Simulation summary

We ran DFT-r2SCAN on InAg₃Ba₂Ge₄ [#115] and found that its mean net atomic charge of Ba from Bader analysis is 1.28 e, its mean net atomic charge of Ag from Bader analysis is -0.36 e, its mean net atomic charge of In from Bader analysis is 0.26 e and its mean net atomic charge of Ge from Bader analysis is -0.44 e.

We ran r2SCAN+rVV10 on GaCsCl₃ [#2] and found that its mean net atomic charge of Cs from Bader analysis is 0.88 e, its mean net atomic charge of Ga from Bader analysis is 1.14 e and its mean net atomic charge of Cl from Bader analysis is -0.67 e.

When Nb3WSe8 [Cm] is calculated with r2SCAN+rVV10, the spontaneous magnetization is 0.044 T and the spin polarization at the Fermi level is 90 %.

We ran DFT-r2SCAN on CuCaP₂ [#63] and found that its ε″ (interband, 3 eV) is 8.7 and its ε″ (interband, 5 eV) is 9.4.